With hybrid DFT (HSE06), we obtain for half-Heusler LiZnAs (under uniaxial strain of +1% in the [110] direction) a calculated band gap of 1.55 eV. As measured, unstrained LiZnAs (F-43m) has a band gap of 1.51 eV. Calculations on Hf2Nb2Al3 [P6/mmm, No. 191] (lattice fixed to that of Hf2Zr2Al3) with PBEsol+DMFT yield a calculated band gap of 0.00 eV. Calculations on Cd2Ge2P3As [C2, No. 5] with hybrid DFT (HSE06) yield a calculated band gap of 1.34 eV. Calculations on YSc2InN4 [P-42m, No. 111] with DD-r2SCANH yield a calculated band gap of 3.19 eV. Calculations on CsK4H5 [C2/m] with sX-LDA yield a calculated band gap of 3.20 eV. With hybrid DFT (HSE06), we obtain for NbPb2CGe2 [I-4m2] a calculated band gap of 0.00 eV. Calculations on TiCoSi [P4/nmm, No. 129] with DFT (PBEsol) yield a calculated band gap of 0.00 eV. With LDA (VWN), we obtain for MgPb2SnS4 [P2/m, No. 10] (under uniaxial strain of +2.4% in the [100] direction) a calculated band gap of 0.00 eV.